Simulation summary

Compound & Symmetry & Functional & Bulk modulus [GPa] & measured \\
\hline
BaSnTe2 & R-3m & DFT (r2SCAN) & 36 & - \\
HfNb$_{4}$Mo & #164 & DFT (r2SCAN) & 172 & - \\
MnCl2 & Fd-3m & r2SCAN+U+rVV10 & 25 & MnCl2 (R-3m): bulk modulus = 17.8 GPa \\
NaInSn2P4 & I-4 & DFT (r2SCAN) & 55 & - \\
Li$_{2}$Bi$_{2}$O$_{5}$ & #12 & DFT (r2SCAN) & 88 & - \\
CsAg2TaTe4 & Ama2 & DFT (r2SCAN) & 14 & - \\
K$_{2}$PdP$_{2}$ & #63 & r2SCAN+rVV10 & 28 & - \\
PbPt$_{3}$O$_{6}$ & #65 & DFT (r2SCAN) & 200 & - \\
Cu$_{2}$MgTiO$_{4}$ & #10 & r2SCAN+U & 148 & - \\
TlCdAsSe$_{3}$ & #31 & r2SCAN+rVV10 & 21 & - \\
LiCo$_{4}$AlO$_{8}$ & #216 & r2SCAN+U & 209 & - \\
HgMnO3 & R-3c & DFT (r2SCAN) & 205 & - \\
K$_{2}$LiVO$_{4}$ & #14 & DFT (r2SCAN) & 36 & - \\
Li$_{2}$PtAl$_{3}$O$_{6}$ & #166 & DFT (PBEsol) & 168 & - \\
V$_{2}$SiB$_{2}$O$_{10}$ & #5 & r2SCAN+U & 23 & - \\
aluminium antimonate & #13 & DFT (r2SCAN) & 223 & - \\
NiMn3N4 & Pm-3m & DFT (r2SCAN) & 223 & - \\
NaAgF$_{4}$ & #140 & DFT (r2SCAN) & 42 & - \\
LiAlW$_{2}$Si$_{3}$N$_{8}$ & #194 & DFT (r2SCAN) & 159 & - \\
Si12C13P & I-4 & DFT (r2SCAN) & 230 & - \\
SrErS$_{2}$ & #166 & DFT (r2SCAN) & 77 & - \\
ZnB3As3Se & R3m & DFT (r2SCAN) & 107 & - \\
Sr$_{3}$Sc$_{4}$O$_{8}$ & #166 & DFT (r2SCAN) & 131 & - \\
CaNb2O6 & C2/m & r2SCAN+U & 103 & - \\
Fe2CoRu & Fm-3m & DFT (r2SCAN) & 219 & - \\
ScBeB2 & P-3m1 & DFT (r2SCAN) & 153 & - \\
AlSi$_{2}$As & #156 & DFT (r2SCAN) & 85 & - \\
MnSi3P5 & P1 & DFT (r2SCAN) & 121 & - \\
Mg3BiN & Pm-3m & DFT (r2SCAN) & 81 & - \\
Ca4Tm9O8H4F15 & P63mc & DFT (r2SCAN) & 126 & - \\
Ca$_{3}$MgGeN$_{4}$ & #52 & DFT (r2SCAN) & 90 & - \\
NaSc2ZrO2N2 & P63/mmc & r2SCAN+rVV10 & 160 & - \\